Computed values

According to DD-PBE0 on HSE06 geometries, Si on Ga's site next to interstitial F in InGaZnO4 in P2/m (Ga and Zn ordered in rows, charge +1, spin 1/2, about C1 symmetry, nucleus: O with 1 Ga at 1.87 Å and 2 Zn at 1.96 to 2.05 Å, 2.25 Å from the atom with the most spin) (remark: a lower, rearranged state exists) has an isotropic ¹⁷O hyperfine coupling a of -77.3 MHz, an axial ¹⁷O hyperfine coupling b (A∥ = a + 2b) of -53.6 MHz, a quadrupole coupling eQVzz/h of ¹⁷O of -4.29 MHz and a net spin on the atom (in its Voronoi cell) of 0.321 electrons.

According to r2SCAN on HSE06 geometries, F on O's site next to interstitial H in Si2N2O in Cmc21 (charge -1, spin 1/2, about Cs symmetry, nucleus: O with 2 Si at 1.63 Å, 3.66 Å from the atom with the most spin) (remark: this charge is never the stable one; in a test radical the isotropic part was over 25% off the all-electron value) has an isotropic ¹⁷O hyperfine coupling a of -3.85 MHz and an axial ¹⁷O hyperfine coupling b (A∥ = a + 2b) of -1.73 MHz.

According to PBEsol on HSE06 geometries, a germanium–hydrogen defect pair (Ge_Si–Hᵢ) in alpha-quartz SiO₂ in P3₂21, trigonal (charge 0, spin 1/2, about C1 symmetry, nucleus: O with 2 Si at 1.61 to 1.62 Å, 3.25 Å from the atom with the most spin) (remark: this charge is never the stable one) has an isotropic ¹⁷O hyperfine coupling a of -6.83 MHz, an axial ¹⁷O hyperfine coupling b (A∥ = a + 2b) of -1.33 MHz, a quadrupole coupling eQVzz/h of ¹⁷O of -5.11 MHz and a net spin on the atom (in its Voronoi cell) of 0.017 electrons.

According to PBEsol on HSE06 geometries, S on O's site in monoclinic HfO2 in P21/c (charge -1, spin 1/2, on the O site with 3 Hf at a mean 2.08 Å, about C1 symmetry, nucleus: O with 4 Hf at 2.13 to 2.27 Å, 2.14 Å from the atom with the most spin) has an isotropic ¹⁷O hyperfine coupling a of 1.64 MHz, an axial ¹⁷O hyperfine coupling b (A∥ = a + 2b) of -5.20 MHz, a quadrupole coupling eQVzz/h of ¹⁷O of -0.25 MHz and a net spin on the atom (in its Voronoi cell) of 0.067 electrons.

At the HSE06 level, an iron substitutional on aluminum (Fe_Al) in α-Al₂O₃ in R3̄c, rhombohedral (charge +1, spin 1, about C1 symmetry, nucleus: O with 3 Al at 1.88 to 2.01 Å and 1 Fe at 1.92 Å, 1.92 Å from the atom with the most spin) shows an isotropic ¹⁷O hyperfine coupling a of -0.15 MHz, an axial ¹⁷O hyperfine coupling b (A∥ = a + 2b) of 3.63 MHz, a quadrupole coupling eQVzz/h of ¹⁷O of -4.11 MHz, a field-gradient asymmetry η of 0.84, a net spin on the atom (in its Voronoi cell) of -0.028 electrons and a net p spin on the atom (in its PAW sphere) of -0.028 electrons.

According to r2SCAN on HSE06 geometries, a germanium-site vacancy (V_Ge) in quartz-type GeO₂ (charge -3, spin 1/2, about C1 symmetry, nucleus: O with 2 Ge at 1.73 to 1.89 Å, part of the defect, 3.89 Å from the atom with the most spin) (remark: this charge is never the stable one; in a test radical the isotropic part was over 25% off the all-electron value) has an isotropic ¹⁷O hyperfine coupling a of 0.08 MHz and an axial ¹⁷O hyperfine coupling b (A∥ = a + 2b) of -0.14 MHz.

At the HSE06 level, a nitrogen–fluorine defect pair (N_O–Fᵢ) in cubic In₂O₃ (charge -1, spin 1/2, about C1 symmetry, nucleus: O with 4 In at 2.17 to 2.21 Å, 2.8 Å from the atom with the most spin) (remark: a lower, rearranged state exists) shows an isotropic ¹⁷O hyperfine coupling a of -11.9 MHz, an axial ¹⁷O hyperfine coupling b (A∥ = a + 2b) of -6.49 MHz, a quadrupole coupling eQVzz/h of ¹⁷O of 1.02 MHz, a field-gradient asymmetry η of 0.09, a net spin on the atom (in its Voronoi cell) of 0.036 electrons and a net s spin on the atom (in its PAW sphere) of 0.002 electrons.

At the r2SCAN on HSE06 geometries level, F on O's site in cubic Y2O3 in Ia-3 (charge 0, spin 1/2, about C1 symmetry, nucleus: O with 4 Y at 2.21 to 2.29 Å, 4.32 Å from the atom with the most spin) (remark: this charge is never the stable one; in a test radical the isotropic part was over 25% off the all-electron value) shows an isotropic ¹⁷O hyperfine coupling a of -16.1 MHz and an axial ¹⁷O hyperfine coupling b (A∥ = a + 2b) of -3.86 MHz.

According to HSE06, a lanthanum substitutional on hafnium (La_Hf) in HfZrO₄ in Pc, monoclinic (polar orthorhombic phase, Hf and Zr in alternate (001) planes, charge +1, spin 1, about C1 symmetry, nucleus: O with 1 Hf at 2.01 Å, 1 Zr at 2.15 Å, 1 O at 2.31 Å and 1 La at 2.49 Å, 2.31 Å from the atom with the most spin) (remark: a lower, rearranged state exists; the defect's images may have set the spin's place) has an isotropic ¹⁷O hyperfine coupling a of -22.0 MHz, an axial ¹⁷O hyperfine coupling b (A∥ = a + 2b) of -27.8 MHz, a quadrupole coupling eQVzz/h of ¹⁷O of -5.48 MHz, a field-gradient asymmetry η of 0.55, a net spin on the atom (in its Voronoi cell) of 0.340 electrons and a net s spin on the atom (in its PAW sphere) of 0.008 electrons.

At the PBEsol on HSE06 geometries level, a zinc substitutional on gallium (Zn_Ga) in β-Ga₂O₃ (charge 0, spin 1/2, on the Ga site with 4 O at a mean 1.84 Å, about Cs symmetry, nucleus: O with 1 Zn at 2.02 Å and 2 Ga at 2.04 to 2.05 Å, with the most spin) shows an isotropic ¹⁷O hyperfine coupling a of -23.1 MHz, an axial ¹⁷O hyperfine coupling b (A∥ = a + 2b) of -80.2 MHz, a quadrupole coupling eQVzz/h of ¹⁷O of -6.52 MHz and a net spin on the atom (in its Voronoi cell) of 0.556 electrons.

According to DD-PBE0 on HSE06 geometries, a hydrogen–oxygen defect pair (Hᵢ–Oᵢ) in hexagonal La₂O₃ in P3̄m1, trigonal (charge 0, spin 1/2, about Cs symmetry, nucleus: O with 4 La at 2.35 to 2.50 Å, 2.7 Å from the atom with the most spin) (remark: this charge is never the stable one) has an isotropic ¹⁷O hyperfine coupling a of -2.33 MHz, an axial ¹⁷O hyperfine coupling b (A∥ = a + 2b) of -2.90 MHz, a quadrupole coupling eQVzz/h of ¹⁷O of -1.00 MHz and a net spin on the atom (in its Voronoi cell) of 0.015 electrons.

At the DD-PBE0 on HSE06 geometries level, Cu on Zn's site next to N on O's site in wurtzite ZnO in P63mc (charge 0, spin 1, about C1 symmetry, nucleus: O with 4 Zn at 1.98 to 1.99 Å, 3.75 Å from the atom with the most spin) shows an isotropic ¹⁷O hyperfine coupling a of -3.75 MHz, an axial ¹⁷O hyperfine coupling b (A∥ = a + 2b) of -2.73 MHz, a quadrupole coupling eQVzz/h of ¹⁷O of -0.49 MHz and a net spin on the atom (in its Voronoi cell) of 0.029 electrons.